According to r²SCAN, an O atom (bonded to 1 In and 2 Ga; 2.72 Å from the defect) at interstitial H (charge -1; as H on metal; nearest metals In at 1.8 Å, Ga at 2.5 Å, Ga at 2.7 Å, Ga at 2.9 Å and Ga at 3.0 Å) in a-InGaO (In:Ga = 1:5) (remark: such values missed their lab check; a learned potential made the glass; usually not the lowest form at this charge; the sign means little, as η is near 1) has a C_Q (e²qQ/h) of ¹⁷O of 5.00 MHz and an EFG asymmetry parameter η of 0.90. At the HSE06 on r2SCAN geometries level, an O atom (bonded to 2 In and 2 Zn; 3.06 Å from the defect) at an O vacancy (charge +2; the missing O was bonded to 2 In and 1 Zn; nearest metals Zn at 2.2 Å, In at 2.6 Å, In at 2.6 Å, Zn at 2.9 Å and In at 3.1 Å) in a-In–Ga–Zn–O with cation ratio In:Ga:Zn = 3:1:2 (remark: such values missed their lab check; a learned potential made the glass) shows a C_Q (e²qQ/h) of ¹⁷O of -2.07 MHz. According to optB88-vdW on rev-vdW-DF2 geometries, an ordered monolayer of the alcohol C8H18O (R-OH → RO* + H*, R = octyl, H* on a surface anion) on unfunctionalized RuO2(110) (remark: this kind of calculation missed its lab check; r2SCAN+rVV10's magnetism here may be an artefact; at one density or more, protons moved, so the layer isn't quite the equation's product; at one density or more, without spin, though the layer may be magnetic) has a packing density with the lowest energy per molecule among 2.55, 3.4 and 5.1 of 2.55 molecules/nm². At the transition-state theory on PBEsol level, an adsorbed Nb monomer at a type-B step (triangular microfacet) on Rh(111) (remark: the same calculation in r2SCAN+rVV10 missed its lab check on barriers; the adatom is metastable, as it's lower once it enters or rearranges the surface) shows a hopping rate per path for step descent at 25 °C of 52 s⁻¹, a hopping rate per path for step descent at 100 °C of 6900 s⁻¹, a hopping rate per path for step descent at 250 °C of 1.8e+06 s⁻¹ and a hopping rate per path for step descent at 400 °C of 4e+07 s⁻¹. According to PBEsol on HSE06 geometries, an O vacancy with added 2 H (charge +4; 2.5 Å into the β-Ga2O3 from the interface; nearest its centre are O at 1.6 Å, Ga at 1.8 Å and O at 1.9 Å) in a stack of β-phase Ga2O3(-201) with an amorphous Al2O3 overlayer (remark: atoms' shifts narrowly missed their lab check; one small model of the interface; the glass has partly ordered; includes a wider rearrangement of the stack; atoms move off their sites; the passivant doesn't stay bonded at the defect) has a defect-induced initial-state Ga 2p core-level shift for one atom 3.4 Å from the defect center of 0.82 eV, a defect-induced chemical shift of the oxygen 1s binding energy (initial state, one atom, lower-valued of 2 environments at 3.9 Å from the defect centre) of 0.78 eV, an initial-state contribution to the defect-induced O 1s binding-energy shift ΔE_B of an individual atom 3.9 Å from the defect center (algebraically higher of 2 distinct shifts at that distance) of 2.23 eV, a defect-induced initial-state Ga 2p core-level shift for one atom 4.2 Å from the defect center of 0.91 eV, a defect-induced initial-state Ga 2p core-level shift for one atom 4.3 Å from the defect center of 1.08 eV and a defect-induced initial-state O 1s core-level shift for one atom 4.4 Å from the defect center of 0.95 eV. At the PBEsol ΔSCF on r2SCAN+rVV10 geometries level, a C atom (in C2H6Al; bonded to 3 H and Al) of the adsorbed product of the step AlMe3 → AlMe2* + Me* on bare wurtzite ZnO(10-10) (coverage 0.75 per nm²) (remark: not checked against measurements; the product may have lower forms) shows a C 1s CLS (reference: C bonded to 3 H and Al in TMAl gas) of -0.84 eV. According to HSE06 ΔSCF on r2SCAN+rVV10 geometries, a Ta atom (bonded to 5 N, and to O of the surface) of intact adsorbed Ta(NMe2)5 on amorphous HfO2 surface with OH at an areal density of 6.7 nm⁻² (adsorption density 0.84 nm⁻²) (remark: its lab check passed, but had no case like this; one small patch, and a learned potential made the glass; its calibration, in a metal, may not carry over; a bond of the surface opens; less sure for a transition metal in a compound) has a Ta 4f7/2 core ionization energy (relative to the vacuum level of the surface with no adsorbate, calibrated using one experimental peak) of 29.43 eV. According to r2SCAN+rVV10, antipolar orthorhombic (Pbca) Hf0.75Zr0.25O2 with Ga on 12.5% of the cation sites and compensating vacancies on 3.12% of the O sites (stress-free, one quasi-random Hf21Zr7Ga4O62 cell) (remark: not checked against measurements) has a relative energy (polar Pca2_1 phase = 0) of 13.7 meV per formula unit. At the rev-vdW-DF2//r2SCAN+rVV10 level, the reaction Cu(THF)* + Cl* → Cu vacancy + CuCl(THF)(g) at a top Cu atom (originally bonded to 3 Cl) on CuCl(110) slab (in-plane supercell area: 1.60 nm2) (remark: not checked against measurements; the whole slab distorted, so it may not be the real surface) shows a desorption energy (E_des) of the etch product of 1.78 eV. At the HSE06 on r2SCAN geometries level, an O atom (bonded to 1 In and 2 Zn; to 1 In and 3 Zn without the defect; 2.88 Å from the defect) at an O vacancy holding one H (charge -1; as H on metal; the missing O was bonded to 1 In and 3 Zn; nearest metals Zn at 1.7 Å, Zn at 1.9 Å, Zn at 2.0 Å, In at 2.4 Å and Zn at 3.6 Å) in a-In–Ga–Zn–O with cation ratio In:Ga:Zn = 1:1:4 (remark: such values missed their lab check; a learned potential made the glass; it may ionize in a larger cell; metals trap two of the electrons, and in HSE06 such forms are almost never as stable as charge +1; includes a lasting rearrangement of the glass; the sign means little, as η is near 1) shows a C_Q (e²qQ/h) of ¹⁷O of 5.61 MHz. According to PBEsol on rescaled r2SCAN geometries, an interstitial B atom in Ti2CN (#141) (most stable site, B next to 1 N and 2 C and 1 Ti, B taken from α-rhombohedral B) (remark: not checked against measurements) has a heat of solution without zero-point correction of 3.29 eV. At the harmonic transition-state theory on r2SCAN+rVV10//rev-vdW-DF2 level, SiH3N(CH3)2* → N(CH3)2* + SiH3* on silicon-terminated tetragonal MoSi2(112) with 14.5 preadsorbed F/nm² (periodic surface cell of 1.24 square nanometres) (remark: the same calculation in rev-vdW-DF2 missed its lab check on clean surfaces' barriers; the surface itself rearranges; the layer has a lower arrangement that the search missed; the barrier may be too high, as the path starts above the reactants' lowest state; the layer rearranges into a higher form than its reference, and a lower one may exist; may include a further rebuilding of the surface; may be too fast, as any rise to the separated fragments isn't counted) shows a log10 of the forward rate constant in s⁻¹ at 200 °C of -19.4, a log10 of the forward rate constant in s⁻¹ at 300 °C of -14.0 and a log10 of the forward rate constant in s⁻¹ at 400 °C of -10.3.